tetragonal Sr₂NbTiO₆ (P4/mmm), neutral O vacancy (next to 2 Nb), 30-atom simulation cell, with respect to the elemental phases; r2SCAN (remark: doubtful: it includes the strain energy of another functional's geometry); defect formation energy 6.65 eV
monoclinic ordered NaCl₀.₆I₀.₄(100) surface (C2/m), film thickness 18.4 Å; HSE06@PBE; computed band gap 4.46 eV
rhombohedral Zn₃S₂Se (R3m), neutral S vacancy (site 1 of 2), 24-atom simulation cell, with respect to the elemental phases; PBEsol; defect formation energy 3.75 eV
monoclinic Sn₂GeSiO₈ (C2), neutral Si-on-Sn antisite defect, 24-atom simulation cell, with respect to the elemental phases; PBE; defect formation energy -4.53 eV
trigonal mercury telluride (P3₂21), Te-site Sb, +2.25% biaxial strain in the (0001) plane, 1/12 doping; PET-OMat-S (machine-learned potential); substitution energy 0.66 eV
black orthorhombic cesium lead triiodide; WC; computed band gap 2.48 eV
orthorhombic ordered WGe₀.₂₅Si₁.₇₅ (Amm2), neutral Si vacancy (site 5 of 5), 24-atom host supercell; LDA; density of states within about 0.4 eV of the Fermi level 0.326 states/eV per atom
triclinic Nb₃WSe₄S₄ (P1); HSE06; computed band gap 0.00 eV
orthorhombic Cd₂HgSTe₂(010) surface (Imm2), film thickness 6.7 Å; WC; ionization potential 5.17 eV
GeSi3 (C2/m); PBE; computed band gap 0.61 eV
monoclinic Hf₄Nb₂C₃N₃ (Pm), neutral N vacancy (site 1 of 3), 24-atom host supercell; PBEsol; mean outward shift of the defect site's first shell of neighbours 0.040 Å; largest shift of a host atom 0.063 Å
trigonal magnesium germanium nitride (P3m1), neutral Mg vacancy, 36-atom host supercell; HSE06@PBE (remark: doubtful); net spin moment of the cell 2 μB
orthorhombic TaMo₅(010) surface (Cmmm), film thickness 13.5 Å; PW91 (remark: doubtful); density of states within about 0.2 eV of the Fermi level 0.736 states/eV per atom
trigonal InGa₃Te₂S₂ (P3m1), neutral H interstitial, 32-atom simulation cell, with respect to the elemental phases; r2SCAN+D3(BJ); defect formation energy 1.23 eV
chlorargyrite (silver chloride), (001)-oriented surface, film thickness 8.4 Å; LDA; ionization potential 5.91 eV [observed: AgCl (Fm-3m): ionisation energy = 7.55 eV (UPS)]
rhombohedral indium monotelluride (R3m), 2D sheet, number of layers: 1; LDA; cleavage energy 0.17 J/m²